Calculated properties

the Mo(C2H5)Cl3* fragmentation step giving MoCl3* + C2H5* on an Mo(110) slab was studied in optB88-vdW//rev-vdW-DF2 (remark: the same calculation in rev-vdW-DF2 missed its lab check; a bond is so stretched that an adsorbate may be little more than its pieces; only an estimate, as no saddle converged; the top lies below the separated reactants or products), where its activation barrier from the adsorbed reactant equals 0.16 eV.
Within r²SCAN+rVV10//rev-vdW-DF2, the reaction Ru(C2H5)Cp(CO)2* → RuCp(CO)2* + C2H5* on Ru(0001) precovered with 7.5 NH per nm² (1.59 nm² cell) (remark: the same calculation in rev-vdW-DF2 missed its lab check on clean surfaces' barriers) is found to have an activation barrier from the adsorbed reactant of 0.92 eV, an energy of the transition state relative to the gas-phase reactant of -1.51 eV and an energy of the transition state less that on the clean surface, both relative to the gas of 1.41 eV.